First-principles data

| Formula | Symmetry | Theory | net magnetization [Bohr magnetons per atom] |
|---|---|---|---|
| RaPt2O6 | P-31m | r²SCAN | 0.00 |